Task: estimate the r²SCAN result for monoclinic Cs3Eu(AsO4)2 (P2_1/m, monoclinic).
Answer: europium site moment 5.96 μ_B

Task: estimate the r2SCAN+rVV10 result for monoclinic K2Pa2USe6 (C2/m, monoclinic).
Answer: protactinium site moment 1.23 μ_B and uranium site moment 2.62 μ_B

Q: What does r²SCAN give for cubic Ni4PdAu (F-43m, cubic)?
A: The nickel site moment is 0.65 μ_B and the palladium site moment is 0.10 μ_B.

Task: estimate the r²SCAN result for cubic FeCoRuSi (F-43m, cubic).
Answer: iron site moment 3.13 μ_B, cobalt site moment 1.52 μ_B and ruthenium site moment 0.52 μ_B

Task: estimate the r2SCAN+U result for tetragonal CrGeRuO6 (P4_2nm, tetragonal).
Answer: chromium site moment 2.27 μ_B and ruthenium site moment -1.45 μ_B

Task: estimate the r²SCAN result for cubic Ba2ScPuO6 (Fm-3m, cubic).
Answer: plutonium site moment 2.77 μ_B and oxygen site moment -0.04 μ_B

Q: What does r²SCAN give for trigonal PaPuVO6 (P-31c, trigonal)?
A: The protactinium site moment is 0.06 μ_B, the plutonium site moment is 3.86 μ_B and the vanadium site moment is 1.31 μ_B.

Task: estimate the r2SCAN+U+rVV10 result for K3NiCl6 (P4/mnc).
Answer: nickel site moment 1.14 μ_B

Task: estimate the r²SCAN result for monoclinic Fr2ReF7 (C2/c, monoclinic).
Answer: rhenium site moment 0.98 μ_B

Task: estimate the r2SCAN+U result for CaUSi2O7 (C2).
Answer: uranium site moment 1.69 μ_B

Task: estimate the r²SCAN result for tetragonal Ti3Fe5B2 (P4/mbm, tetragonal).
Answer: boron site moment -0.09 μ_B

Q: What does r2SCAN+U give for orthorhombic Cs2VF6 (Cmcm, orthorhombic)?
A: The vanadium site moment is 0.76 μ_B.